{"compound": "monoclinic ZrTe₂S", "space_group": "P2₁/m", "method": "HSE06", "calculated band-gap energy (incl. SOC) [eV]": 0.00}
{"compound": "Au2PoS", "space_group": "Cm", "method": "r2SCAN+rVV10", "calculated band-gap energy (incl. SOC) [eV]": 0.00}
{"compound": "monoclinic TiAu₃Zn intermetallic", "space_group": "C2/m", "method": "r2SCAN", "calculated band-gap energy (incl. SOC) [eV]": 0.00}
{"compound": "tetragonal Ba₂PdPt₃Zn₄ intermetallic", "space_group": "P4̄m2", "method": "r2SCAN", "calculated band-gap energy (incl. SOC) [eV]": 0.00}